Computed values

Formula & Symmetry & Case & Method & Remark & Result \\
\hline
clean m-HfO2(-111) & - & reaction SiH3(NSi2H6) → SiH3* + NSi2H6* (dissociative adsorption), 1.31 nm² supercell & r2SCAN+rVV10 & - & Si-O distance at the transition state (a bond that the reaction forms) 1.78 Å; N-Hf distance at the transition state (a bond that the reaction forms) 2.25 Å; Si-N distance at the transition state (a bond that the reaction breaks) 1.98 Å \\
amorphous SiO2 surface carrying 4.1 × 10¹⁴ OH/cm² & - & band of the Si-O stretch of OH bonded to Si (mixed with the Si-O stretch of O bonded to Ru and Si; the higher in wavenumber of 2 such; one mode per cell) at the reacting site before the step O-H* + O-Ru(EtCp)* → (O)2Ru* + EtCpH (earlier: Ru(EtCp)(dmpd) binds at O-H and loses dmpd as Hdmpd; dmpd = 2,4-dimethylpentadienyl), cell area 1.5 nm² & rev-vdW-DF2 & one small patch, and a learned potential made the glass & mean length of the stretching bonds 1.594 Å \\
an extra Si atom in amorphous ZrB2 & - & relaxed from the largest voids, mean over sites & r²SCAN & not checked against measurements; a learned potential made the glass & solution energy (against bulk Si) 0.37 eV \\
zincblende Si0.5Ge0.5 & F-43m & P on the Ge site paired with Sb on the Si site, an ordered alloy, charge +1, spin 1/2, about C3v symmetry, nucleus: P with 3 Si at 2.29 Å and 1 Sb at 2.76 Å, part of the defect and with the most spin & r2SCAN on HSE06 geometries & - & net spin on the atom (in its Voronoi cell) 0.249 electrons \\
reaction Ir(cod)Cp(g) + 67/2 N2O(g) → Ir(s) + 12 CO2(g) + CO(g) + 67/2 N2(g) + 17/2 H2O(g) & - & cod: 1,5-cyclooctadiene & ωB97M-V with measured sublimation enthalpies & this method missed its lab check & reaction enthalpy at 298 K -103.12 eV \\
an O vacancy near the interface of HfO2/SiO2 on Si(001) (model 2) & - & 0.3 Å into the amorphous HfO2 from interface 3, the second interface of SiO2 with HfO2, at a site bonded to 3 Hf & HISS & one site in one model; one charge is only metastable; the glass itself may hold the carrier; the defect moves or rebonds away from this site; not converged with the cell's size; a lower structure may be missing; the same calculation in HSE06 missed its lab check & transition level above valence band of Si (+2/0) 2.10 eV \\
clean AlN(10-10) & - & etch step (*F)(*NH)AlF2 → the surface without it + AlF3(g) (AlF3 leaving; once the site has reacted with 3 HF), 0.93 nm² surface cell & HSE06-D3(BJ)//r2SCAN+rVV10 & the initial surface has a lower form & calculated gap of the thin slab with its surface states (before the step) 3.74 eV; highest occupied level of the slab (before the step, relative to vacuum) -7.12 eV; lowest unoccupied level of the slab (before the step, relative to vacuum) -3.38 eV \\
polar o-ZrO2 with 6.25% of the cations replaced by Sn & - & ε = 0% (biaxial), (001) film, Zr30Sn2O64 SQS supercell, uniform P reversal, spacer and polar layers trading places & r2SCAN+rVV10 & this method missed its lab check; real films switch at far lower fields & intrinsic coercive field from the path's steepest slope (forward) 9.8 MV/cm; intrinsic coercive field from the path's steepest slope (backward) 9.8 MV/cm \\
the reaction SiH2Cl2* → SiH2Cl* + Cl* on Ru/Si-terminated CsCl-type RuSi(110) precovered with 2.1 tmm per nm² & - & 0.97 nm² cell, tmm: trimethylenemethane & optB88-vdW//rev-vdW-DF2 & not checked against measurements; the surface itself rearranges; the layer rearranges into a higher form than its reference, and a lower one may exist; an adsorbed state may be short-lived; it may split as it lands & reaction energy (each species adsorbed separately) -0.48 eV \\
H3PO4-mediated Si–O bond breaking with H3O⁺ participation in the oxidized-SiGe model compound Si(OH)3-OGe(OH)3 in water & - & 3 extra explicit H2O, [preassociated etchant] = 1 M, associative mechanism & ωB97M-V/SMD//B3LYP-D4 & this method missed its lab check & electronic energy of the reactant complex relative to the separated reactants -61.0 kJ/mol; electronic energy of the first transition state relative to the separated reactants (Si-O forms) -40.1 kJ/mol; electronic energy of the first intermediate relative to the separated reactants (adduct) -42.1 kJ/mol; electronic energy of the second transition state relative to the separated reactants (H transfer) -17.0 kJ/mol; electronic energy of the second intermediate relative to the separated reactants (adduct) -24.1 kJ/mol; electronic energy of the third transition state relative to the separated reactants (Si-O breaks) -24.4 kJ/mol \\
InGaZnO4 & P2/m & N interstitial defect, Ga/Zn row ordering, q = 0, S = 1/2, near-Cs symmetry & DD-PBE0 on HSE06 geometries & - & net spin on all the Ga atoms 0.00 electrons; net spin on all the In atoms 0.01 electrons; net spin on all the N atoms 0.75 electrons; net spin on all the O atoms 0.23 electrons; net spin on all the Zn atoms 0.00 electrons \\
gas-phase reaction WOF4(AsH3) → WOF4 + AsH3 & - & - & PBE0-D3(BJ) & this method missed its lab check & reaction entropy at 298 K and 1 bar 134 J/(mol K) \\
interstitial hydrogen in amorphous indium tin oxide (In:Sn = 5:1) & - & - & r²SCAN & a learned potential made the glass; probably too shallow; leaves out levels buried in the valence band & standard deviation over sites of the filled Kohn-Sham level of H (charge -1) 0.20 eV \\
GaN (P63mc) with B on 2.78% of the Ga sites (1.2×10²¹ cm⁻³) & - & periodic array of neutral dopants, at the undoped r2SCAN lattice, no spin-orbit coupling & r²SCAN & not checked against measurements & calculated band gap of the undoped host 2.327 eV; calculated gap between the doped cell's filled and empty bands (at the sampled k-points) 2.273 eV \\
the gas-phase protolysis BCl2I + HI → BClI2 + HCl & - & - & r2SCAN-D4//ωB97X-D3(BJ) & the same calculation in ωB97M-V missed its lab check on activation energies & activation enthalpy at 298 K (from separated reactants, singlet path) 85.1 kJ/mol \\
zircon-type HfSiO4 & - & N on the O site paired with P on the Si site, charge -2, atom: P with 1 N at 1.56 Å, 2 O at 1.63 Å and 1 Si at 2.29 Å, part of the defect & r²SCAN & - & Bader charge of P (ground state) 2.20 e \\
*RhCl2 → *RhCl + *Cl on Rh(211) predosed with phosphorus to 3.7 atoms nm⁻² & - & surface cell area 1.07 nm² & rev-vdW-DF2 & - & Rh-Cl distance in the transition state (breaking bond) 3.15 Å; magnitude of the transition state's imaginary frequency (rigid slab) 35 cm-1; net Bader charge on the adsorbate in the transition state -0.62 e; zero-point correction to the forward barrier -0.01 eV \\
pristine β-Si3N4(0001) & - & surface Si atom (bonded to 3 N and H; 0.4 Å below the adsorbate-free surface's top heavy atom) beside intact adsorbed Sn(NMe2)4, adsorbate coverage of 0.67 per nm² & r2SCAN+rVV10 & the surface is metastable, as it has a lower form & shortest bond length Si-N 1.61 Å; longest bond length Si-N 1.78 Å; bond length Si-H 1.66 Å \\
ordered Mg0.5Zn0.5Se & P-4m2 & Al on the Zn site, ordered phase of the alloy & DD-RSH-CAM & - & distance from the Al atom to its nearest neighbour, Se (charge +1) 2.39 Å; displacement of the Al atom from the lattice site (charge +1) 0.00 Å \\
amorphous In-Ga-O with In:Ga = 1:5 & - & Ga atom (bonded to 5 O at 1.87 to 2.13 Å), melt-quench model no. 5, without defects & r²SCAN & such values missed their lab check; a learned potential made the glass & quadrupole coupling C_Q of ⁷¹Ga -11.8 MHz; field-gradient asymmetry η 0.76 \\
wurtzite GaN & P63mc & As on N's site next to Fe on Ga's site, charge +1, spin 2, about C3v symmetry, nucleus: N with 1 Fe at 1.91 Å and 3 Ga at 1.95 to 1.98 Å, 1.91 Å from the atom with the most spin, mean of 3 alike & HSE06 & may be spin-contaminated; the sign means little, as η is near 1 & quadrupole coupling eQVzz/h of ¹⁴N 0.58 MHz; field-gradient asymmetry η 0.91 \\
CH3CH* dissociation to CH3C* + H* on the (110) face of Al-terminated D0₂₃ (ZrAl3-type) ZrAl3 & - & - & rev-vdW-DF2 & - & C-H distance in the transition state (breaking bond) 1.72 Å; magnitude of the transition state's imaginary frequency (rigid slab) 911 cm-1; net Bader charge on the adsorbate in the transition state -2.04 e; zero-point correction to the forward barrier -0.16 eV \\
amorphous In-Zn-O with In:Zn = 2:1 & - & O atom (bonded to 4 In at 2.08 to 2.28 Å), melt-quench model no. 3, without defects & r²SCAN & such values missed their lab check; a learned potential made the glass & quadrupole coupling C_Q of ¹⁷O -1.60 MHz; field-gradient asymmetry η 0.43 \\
SrF2 & Fm-3m & fluorite-type structure, in tension along [110], other stresses relaxed & RPBE & past the first instability in r2SCAN & true tensile stress (at 30% tensile strain) 6.75 GPa \\